ordered Pd₂Al₀.₅Ga₀.₅S₃ (space group P1) by hybrid DFT (HSE06) (remark: doubtful: it includes the strain energy of another functional's geometry) => energy of mixing from Pd2GaS3 and Pd2AlS3 in the Cm structure -0.208 meV/atom